First-principles data

O-doped Σ3 (110) twist grain boundary of bcc Mo, interstitial solute, areal density 4.75 nm⁻² by r2SCAN + Landauer transport (remark: this method missed its lab check on pure metals' clean boundaries; may not be converged) -> ΔRA relative to the clean boundary 0.42 fΩ m², AR 1.18 fΩ m², average electron reflection coefficient 57.7 %, Landauer conductance divided by cross-sectional area 0.4893 ×10¹⁵ S/m²
amorphous SiO2 with 4.1 OH per nm², surface Si atom (bonded to 3 O, and to Si of the adsorbate; 1.5 Å below the adsorbate-free surface's top heavy atom) beside reacted SiF2 (inserted into a surface Si-O bond), coverage 0.69 per nm² by PBEsol ΔSCF on r2SCAN+rVV10 geometries (remark: its lab check passed, but had no case like this; one small patch, and a learned potential made the glass; the surface is metastable, as it has a lower form; other products may be lower) -> BE(Si 2p3/2) relative to E_vac of the surface prior to adsorption (single-line experimental calibration) 107.82 eV, Si 2p3/2 relative binding energy (substrate line set to zero) -0.77 eV
the reaction Al(C2H5)2(acac)* → Al(C2H5)2* + acac* on Al/Ir-terminated IrAl(110), acac: acetylacetonate by optB88-vdW//rev-vdW-DF2 (remark: this method puts whole depositions too far uphill; a bond is so stretched that an adsorbate may be little more than its pieces) -> reaction energy for separately adsorbed reactants and products 0.54 eV
amorphous Si3N4 with surface densities of 4.3 NH2 and 4.3 NH per nm², reaction NH2* + AcOH → OAc* + NH3 (AcOH = acetic acid), lateral cell area 1.16 nm², under 10 Pa of gas by transition-state theory on HSE06-D3(BJ)//r2SCAN+rVV10 (remark: r2SCAN+rVV10 missed its lab check on sticking probabilities; an unconfirmed saddle; its edge-sharing tetrahedra may be unusually reactive; one patch of a glass that a learned potential made; the slab has a lower form; with estimated vibrations) -> Arrhenius activation energy Ea with the adsorbed state as initial state, T = 250 °C 0.89 eV, log k (base 10, k in s⁻¹) for the surface reaction from the adsorbed state at 250 °C 4.7, log10 of the reverse rate constant in s⁻¹ at 250 °C 4.8, log10 of the reactive sticking coefficient at 250 °C -4.1